DFT results

formula & system & method & remark & result \\
\hline
oxygen interstitial close to the amorphous SiO2/amorphous InGaZnO4 interface & 1.2 Å into the amorphous InGaZnO4 from interface 1, bonded to 1 In + 1 O at charge +2, bonded to 2 Ga + 1 In at charge -2 & TASK & one site in one model; the glass itself may hold the carrier; includes a wider rearrangement of the stack; not converged with the cell's size; the same calculation in HSE06 missed its lab check & +2/+1 CTL referenced to the VBM of amorphous InGaZnO4 0.29 eV \\
S-decorated O vacancy near the interface of amorphous HfO2 on amorphous InGaZnO4 & d_int = 0.8 Å (in a-InGaZnO4, from interface #1) & TASK & one site in one model; a metastable level in HSE06; the glass itself may hold the carrier; the passivant doesn't stay bonded at the defect; includes a wider rearrangement of the stack; an unsure charge correction; the same calculation in HSE06 missed its lab check & +5/+4 CTL referenced to the VBM of amorphous InGaZnO4 0.88 eV \\
Ga vacancy with 3 added H near the amorphous Al2O3/amorphous InGaZnO4 interface & d_int = 2.2 Å (in a-InGaZnO4, from interface #1) & hybrid DFT (HSE06) & one site in one model; a metastable level; the glass itself may hold the carrier; includes a wider rearrangement of the stack; this method missed its lab check & +2/+1 CTL referenced to the VBM of amorphous InGaZnO4 2.19 eV \\